r²SCAN+U ΔSCF gives BaSrSF2 (No. 156) a Stokes shift of the Ce³⁺ emission of 0.31 eV.

r²SCAN+U ΔSCF predicts that LiGdSi2N4 (No. 82) has a Stokes shift of the Ce³⁺ emission of 0.14 eV.

PBEsol ΔSCF predicts that KYSiS4 (P21) has a Stokes shift of the Ce³⁺ emission of 0.31 eV.

PBEsol ΔSCF predicts that Ca3Gd9Al13Si7O44N4 (C2) has a Stokes shift of the Ce³⁺ emission of 0.34 eV.

r²SCAN+U ΔSCF gives NaLiCa2Lu2Si2O8F4 (No. 142) a Stokes shift of the Ce³⁺ emission of 0.31 eV.

r²SCAN+U ΔSCF predicts that La2LuAlSi2O10 (No. 2) (remark: in a strongly distorted host) has a Stokes shift of the Ce³⁺ emission of 0.22 eV.

r²SCAN+U ΔSCF predicts that lanthanum oxybromide (No. 129) has a Stokes shift of the Ce³⁺ emission of 0.45 eV.

r²SCAN+U ΔSCF gives tristrontium silicate (No. 130) a Stokes shift of the Ce³⁺ emission of 0.44 eV.